Computed values

Within harmonic transition-state theory on optB88-vdW//rev-vdW-DF2, Ir(acac)2* + H* → Ir(acac)* + Hacac* on Ir(211) (Hacac: acetylacetone (enol), acac: acetylacetonate) (remark: the same calculation in rev-vdW-DF2 missed its lab check on barriers; the saddle is only one stage's, and another may be higher; the barrier may be far too high, as the path may not begin at the reactant's lowest pose; DFT didn't follow the whole path) is found to have a lg(kf/s⁻¹) at 200 °C, site-normalised, unit coverages of -3.6, a lg(kf/s⁻¹) at 300 °C, site-normalised, unit coverages of -0.6, a lg(kf/s⁻¹) at 400 °C, site-normalised, unit coverages of 1.4 and a base-10 logarithm of the per-site reverse rate constant in s⁻¹ at 300 °C and unit coverages of 2.2.